DFT results

[LDA] Ba2ZrNbO6 [Fm-3m]: bulk elastic modulus = 187 GPa
[PBEsol] ordered CdSn0.5Ge0.5P2 [I-4]: bulk elastic modulus = 69 GPa
[HISS] ZrZn5 [Cmmm]: bulk elastic modulus = 95 GPa
[HSE06] Nb4CuAl [I422]: bulk elastic modulus = 178 GPa
[MACE-MPA-0 (machine-learned potential)] ordered K0.5Rb1.5PdH2 [Amm2]: bulk elastic modulus = 17 GPa
[MACE-MPA-0 (machine-learned potential)] V4C2SSe [P-6m2]: bulk elastic modulus = 152 GPa
[PET-MAD-S 1.6 (machine-learned potential)] Sr2PdGe [Amm2]: bulk elastic modulus = 45 GPa
[PBEsol] Cs4ZnSb2 [R-3m]: bulk elastic modulus = 11 GPa
[PBEsol] VCo3S4 [P-43m]: bulk elastic modulus = 70 GPa
[PBEsol+D3(BJ)-ATM] CaCdNH [P63mc]: bulk elastic modulus = 72 GPa
[PBEsol] In4BiN3 [P-43m]: bulk elastic modulus = 89 GPa
[PBEsol] ordered ZnSiSb0.5As1.5 [C2]: bulk elastic modulus = 69 GPa